compound	symmetry	system	theory	remark	result
Co3Pt2Ni4	C2/m	-	EAM (force field)	-	wavenumber of the lowest-lying optical phonon at the Brillouin zone centre (negative if imaginary) 72.99 cm^-1
Pd8Au	I4/mmm	(100) surface, 8.3 Å film	r2SCAN	-	specific surface energy 1.77 J m⁻²
YAl$_{3}$O$_{6}$	-	(100) slab, slab thickness of about 10 Å, surface indexed in the ordered cell	LDA	-	E$_{vac}$ − E$_{CBM}$ 2.88 eV
InGa2Al3P6	C2	(100) surface, 11.7 Å film	LDA	-	ionization energy 5.72 eV
InAl$_{5}$Se$_{5}$S	Cm	-	PET-OMAD-S+D3(BJ) (machine-learned potential)	-	ΔE$_{f}$ -0.61 eV per atom
Heusler Ni$_{2}$CuSb(110)	-	film 8.3 angstroms in thickness	HSE06	-	N(E) within ~0.2 eV of E$_{F}$ 0.470 states/eV per atom
CoPtSi	F$\bar{4}$3m	-	HSE06	-	N(E) within ~0.4 eV of E$_{F}$ 0.307 states/eV per atom
Pd6Ag2B	Fm-3m	(111) surface, 18.5 Å film	HSE12s	-	E$_{vac}$ − E$_{F}$ 4.79 eV
Cd$_{6}$S$_{2}$Se$_{3}$Te(10$\bar{1}$0)	P31m	film 6.4 angstroms in thickness	HSE06	-	ionization energy 6.27 eV
Sc$_{8}$Se$_{3}$S$_{4}$	C2/m	phosphorus-on-sulfur substitution (PS) (site 3 of 3), 1 in every 8 substituted	PET-OMAD-S (machine-learned potential)	-	ΔE$_{sub}$ 0.69 eV
Mg2BiO4	I41/amd	-	LDA	-	N(E) within ~0.4 eV of E$_{F}$ 0.276 states/eV per atom
Ti3Ir	Immm	neutral Ti vacancy (site 1 of 2), 36-atom cell, Ti-rich	PET-OMat-S (machine-learned potential)	-	formation enthalpy 2.89 eV
Hf2Co2Au	P4/mbm	(100) surface, 6.9 Å film	r2SCAN	-	E$_{vac}$ − E$_{F}$ 3.70 eV
LaIrCoO$_{6}$(11$\bar{2}$0)	P312	film 5.0 angstroms in thickness	PBEsol	doubtful	specific surface energy 1.15 J m⁻²
VSnS$_{4}$	Imma	-	TM	-	calculated band-gap energy 0.00 eV
La$_{3}$Ag$_{2}$Al$_{4}$	-	(001) slab, ~8 Å thick, indexed on the ordered crystal's axes, outermost Al replaced by Zn	HSE12s	-	calculated band-gap energy 0.00 eV